Simulation summary

| crystal | symmetry | case | method | result |
|---|---|---|---|---|
| tetragonal MnFePtNi3(110) slab | P4mm, #99 | t_film = 5.6 Å | DFT (PBEsol) | work function Φ 4.9 eV |
| Ba2AuO2I | R-3m | (11-20) surface, 4.3 Å film | DFT (PBEsol) | CBM depth below vacuum 1.3 eV |
| Ba4ZrRu3O12 | R-3m | - | DFT (PBEsol) | ΔE_f -2.3 eV/atom |
| monoclinic Cd3Zn2S3Te2 | Cm, #8 | Hg at the Cd position (HgCd) (site 2 of 3), 1 out of 9 | evGW0@r2SCAN | calculated largest E_g near the Fermi energy 1.388 eV; calculated highest occupied to lowest unoccupied eigenvalue gap 1.388 eV |
| tetragonal Pt8Ga(100) slab | I4/mmm, #139 | t_film = 8.3 Å | DFT (PBEsol) | surface formation energy 2.4 J m⁻² |
| wurtzite-stannite Ag2ZnSiS4(010) slab | - | t_film = 13.8 Å | r2SCAN meta-GGA | ionization potential (IP) 5.5 eV |
| tetragonal MoCr4 | I4/m, #87 | - | DFT (PBEsol) | density of states N(E) averaged over approximately E_F ± 0.2 eV 0.729 states/eV per atom; polycrystalline shear modulus in the Voigt-Reuss-Hill approximation 120.6 GPa; polycrystalline Young's modulus (Hill) 315.8 GPa; elastic stiffness constant C11 455.7 GPa; elastic stiffness constant C12 212.5 GPa; elastic stiffness constant C13 162.6 GPa |
| trigonal Fe2Ni7(0001) slab | P-31m, #162 | t_film = 6.0 Å | BEEF-vdW | density of states N(E) averaged over approximately E_F ± 0.2 eV 1.245 states/eV per atom; spin polarization near E_F -73.75 %; maximum atom-resolved spin moment 2.710 Bohr magnetons |